* ZrRh₂Cu intermetallic in Fm-3m, No. 225: r2SCAN spectral reflectance R(λ) at 450 nm 51 %, spectral reflectance R(λ) at 550 nm 59 %, spectral reflectance R(λ) at 633 nm 48 %, spectral reflectance R(λ) at 650 nm 50 %